Computed values

| compound | symmetry | method | theoretical Eg^dir [eV] |
|---|---|---|---|
| Na2ZnSiSe4 | I-42m | HSEsol | 2.949 |